{"formula": "Cs4H3Br", "sg": "Pmmm", "xc": "rMS-RPBEl", "remark": "doubtful", "harmonic mean of the directional hole effective masses [mₑ]": 1.102}
{"formula": "TlLaSeTe", "sg": "R3m", "xc": "DFT-PBEsol", "harmonic mean of the directional hole effective masses [mₑ]": 0.284, "arithmetic mean of the Voigt and Reuss shear moduli [GPa]": 18.53, "E_VRH [GPa]": 47.25, "C11 [GPa]": 61.37, "C12 [GPa]": 19.78}
{"formula": "AuCoS2 (gold cobalt sulfide)", "sg": "R-3m", "xc": "TASK", "harmonic mean of the directional hole effective masses [mₑ]": 0.842}
{"formula": "BaCaTi2O6 (barium calcium titanium oxide)", "sg": "P4mm", "xc": "vdW-DF-cx", "remark": "doubtful", "harmonic mean of the directional hole effective masses [mₑ]": 1.345}
{"formula": "CsRb3Pb4Br12", "sg": "Im-3m", "xc": "mTASK", "harmonic mean of the directional hole effective masses [mₑ]": 0.208}
{"formula": "PbRaTeO6", "sg": "P312", "xc": "HSE12s", "remark": "doubtful", "harmonic mean of the directional hole effective masses [mₑ]": 3.139}
{"formula": "Sn2SiSe3S", "sg": "Cm", "xc": "hybrid DFT (HSE06)", "harmonic mean of the directional hole effective masses [mₑ]": 0.240}
{"formula": "Lu3La5Si8O28", "sg": "P1", "xc": "DFT-PBEsol", "remark": "doubtful", "harmonic mean of the directional hole effective masses [mₑ]": 4.616}